Simulation summary

r2SCAN run on Ba2CaPd2(110) surface (space group #127) finished: electron work function = 2.43 eV
r2SCAN run on In2O3 (space group Pbcn) finished: formation enthalpy = -1.81 eV/atom; vs experiment: In2O3 (bixbyite, Ia-3): formation enthalpy = -926 kJ/mol
r2SCAN run on Fe2SiP (space group #4) finished: formation enthalpy = -0.24 eV/atom
r2SCAN run on Rb2Pt3Tl5(001) surface (space group #69) finished: electron work function = 1.25 eV
VASP (PBEsol with hybrid band edges) run on Si:In (N_In = 10^17.25 cm⁻³, T_growth = 1200 °C) (remark: in holes, at the solubility limit) finished: log10 of the doping limit in cm⁻³ = 17.37
r2SCAN run on LaThN2(105) surface (space group #141) finished: electron work function = 2.10 eV
HSE06 run on Bi2O3 (space group P-3m1) finished: calculated minimum direct band gap = 2.41 eV; vs experiment: Bi2O3 (β, tetragonal, P-421c): band gap = 2.58 eV
rev-vdW-DF2 (on a learned potential's structures, which DFT didn't relax again where its forces were small, with any size correction from that potential's own relaxations) run on gamma-LiBO2, ion: Li, by: vacancy, directions: 3 finished: 3D Li vacancy migration barrier = 0.19 eV
r2SCAN run on 2H-MoS2 (space group #194) finished: r2SCAN electronic dielectric constant = 11.58; vs experiment: electronic permittivity = 6.25 (2H, single crystal, along c, 298 K, infrared reflectance)
r2SCAN run on Dy3Ni2IrZn3 (space group P-62m), (11-21) surface finished: molecular CH4 adsorption energy (DFT, r2SCAN) = -0.23 eV
r2SCAN run on PtIn (space group #198) finished: ρ_calc = 14.32 g/cc, cohesive energy of the solid = 4.57 eV/atom, D(EF) = 0.277 per eV per atom
r2SCAN run on Eu2H3I (space group P-3m1) finished: calculated minimum direct band gap = 0.58 eV
PBE run on CsLiZr2S4 (space group R-3m) finished: formation enthalpy = -1.50 eV/atom
r2SCAN run on OsZn2H6 (space group Fm-3m) finished: total magnetic moment per atom = 0.00 μB/atom
PBE run on CsLaRu4As4 (space group #123) finished: formation enthalpy = -0.58 eV/atom
VASP (PBEsol) run on crystal of GaP with beryllium doping of 10^19.3 per cm³, thermally annealed at 475 °C following 1000 °C growth at anion share 0.5 under hydrogen at 10^−1 bar (remark: in holes, at the solubility limit) finished: log10 of the doping limit in cm⁻³ = 20.43